Q: What does r²SCAN + Landauer transport give for the Mo-on-Ni substitutional defect at a CsCl-type NiAl Σ5 (310)[001] symmetric tilt CSL boundary (solute coverage 1.29 atoms/nm²) (remark: this method missed its lab check on pure metals' clean boundaries; may not be converged)?
A: The ΔγGB (specific resistance change from the clean GB) is 0.282 fΩ m², the resistance–area product (RA) is 0.857 fΩ m², the mean electron reflection probability is 46.2 % and the G/A (Landauer) is 0.5387 ×10¹⁵ S/m².